First-principles data

compound  case  theory  remark  result
non-crystalline Ga-Zn oxide of metal composition Ga:Zn = 1:5  Zn atom (bonded to 4 O; 3.49 Å from the defect) at an O vacancy holding one H (charge +1; as H on metal; the missing O was bonded to 1 Ga and 3 Zn; nearest metals Zn at 1.5 Å, Zn at 2.1 Å, Zn at 2.1 Å, Ga at 2.4 Å and Zn at 3.4 Å)  LAK on r2SCAN geometries  such values missed their lab check; a learned potential made the glass  quadrupole coupling C_Q of ⁶⁷Zn 26.6 MHz
2L SnSe$_{2}$ with antiparallel AbC-AcB stacking order  biaxial strain of +4%, stacking sequence read from the bottom up, capital letters denote anions  rev-vdW-DF2  not checked against measurements  electrostatic potential step (vacuum above minus below) 44.2 mV; interlayer shear mode of rigid layers 21.7 cm-1; interlayer breathing mode of rigid layers 30.4 cm-1; mean electrostatic potential at the upper layer's atoms minus the lower's 49.0 mV